r2SCAN + spin-orbit coupling gives CsCuTe (C2/m) an electronic band gap at the r2SCAN+SOC level of 1.17 eV.
r2SCAN + spin-orbit coupling gives CaLaGa3S7 (P21) an electronic band gap at the r2SCAN+SOC level of 2.69 eV.
r2SCAN + spin-orbit coupling gives CaLaB5O10 (P21/c) an electronic band gap at the r2SCAN+SOC level of 5.16 eV.
r2SCAN + spin-orbit coupling gives CsCuBeS2 (Cmme) an electronic band gap at the r2SCAN+SOC level of 1.98 eV.
r2SCAN + spin-orbit coupling predicts that RbAg3Se2 (C2/m) has an electronic band gap at the r2SCAN+SOC level of 0.36 eV.
r2SCAN + spin-orbit coupling gives Rb2TlSbO4 (I-4) an electronic band gap at the r2SCAN+SOC level of 2.89 eV.
r2SCAN + spin-orbit coupling predicts that cubic cadmium peroxide has an electronic band gap at the r2SCAN+SOC level of 1.90 eV.
r2SCAN + spin-orbit coupling predicts that NaYCd2O4 (I4/mmm) has an electronic band gap at the r2SCAN+SOC level of 1.16 eV.
r2SCAN + spin-orbit coupling gives La2MgZnSe5 (Cmc21) an electronic band gap at the r2SCAN+SOC level of 1.29 eV.
r2SCAN + spin-orbit coupling gives CsLu5Se8 (C2/m) an electronic band gap at the r2SCAN+SOC level of 1.81 eV.
r2SCAN + spin-orbit coupling gives CAs2O5 (P1) an electronic band gap at the r2SCAN+SOC level of 4.42 eV.
r2SCAN + spin-orbit coupling gives Ac3BiSn4O14 (R-3m) an electronic band gap at the r2SCAN+SOC level of 3.33 eV.